compound; symmetry; system; functional; remark; result
(1 1 0) TiRu3Al2 surface; P4/mmm; 8.5 Å film; GAM; -; density of states within about 0.2 eV of the Fermi energy 0.759 states/eV per atom
(11-20) Pt3Ag surface; R-3m; 6.9 Å film; HISS; -; density of states within about 0.2 eV of the Fermi energy 0.395 states/eV per atom
Ti3Cu2Ga; P4/mmm; -; DFT-r2SCAN; -; density of states within about 0.2 eV of the Fermi energy 0.978 states/eV per atom
(1 0 1) CaCo2Sn2 surface; I4/mmm; 3.9 Å film; PBEsol+SOC; -; "density of states within about 0.2 eV of the Fermi energy 1.104 states/eV per atom; max. atomic spin moment ms 1.181 Bohr magnetons; maximum absolute m_orb over all atomic sites 0.099 Bohr magnetons"
(10-10) TaMo2N3 surface; P-31m; 12.9 Å film; GAM; -; density of states within about 0.2 eV of the Fermi energy 0.463 states/eV per atom
PtPb2; I4/mcm; -; rev-vdW-DF2; -; density of states within about 0.2 eV of the Fermi energy 0.513 states/eV per atom
(0 1 0) zirconium monogermanide surface; Cmcm; 20.1 Å film; vdW-DF-cx; -; density of states within about 0.2 eV of the Fermi energy 0.524 states/eV per atom
ordered Mg0.8Zn0.2Ag; -; film, in (110) orientation,, about 9 Å thick, with Al for the outermost Mg; DFT-PBEsol; -; density of states within about 0.2 eV of the Fermi energy 0.341 states/eV per atom
(1 0 0) TaRuCu2 surface; I4/mmm; 7.3 Å film; DFT-HSE06; -; density of states within about 0.2 eV of the Fermi energy 0.433 states/eV per atom
CaCu4Zn4; -; film, in (101) orientation,, about 11 Å thick (on the ordered crystal's own axes), with Mn for the outermost Cu; DFT-r2SCAN; -; "density of states within about 0.2 eV of the Fermi energy 0.445 states/eV per atom; near-EF spin polarization -6.84 %; max. atomic spin moment ms 4.343 Bohr magnetons"
PdAu4Ag3; -; film, in (100) orientation,, about 10 Å thick ({110} on the underlying tetragonal axes), with Cd for the outermost Ag; DFT-HSE06; doubtful; density of states within about 0.2 eV of the Fermi energy 0.225 states/eV per atom
ThPt2; I4/mmm; -; HLE17; -; density of states within about 0.2 eV of the Fermi energy 0.366 states/eV per atom
(0 1 0) Cu2Ni3Sn2 surface; Cm; 3.9 Å film; HISS; -; density of states within about 0.2 eV of the Fermi energy 0.492 states/eV per atom
(10-10) Ni6Ge2Si surface; P-62m; 11.1 Å film; DFT-r2SCAN; -; density of states within about 0.2 eV of the Fermi energy 0.507 states/eV per atom
Fe2Pt2Ni3; I4/mmm; -; DFT-r2SCAN; -; "density of states within about 0.2 eV of the Fermi energy 0.960 states/eV per atom; near-EF spin polarization -66.45 %; max. atomic spin moment ms 3.018 Bohr magnetons"
YbRu2Si2; -; film, in (100) orientation,, about 8 Å thick, with Au for the outermost Ru; DFT-PBEsol; doubtful; density of states within about 0.2 eV of the Fermi energy 1.436 states/eV per atom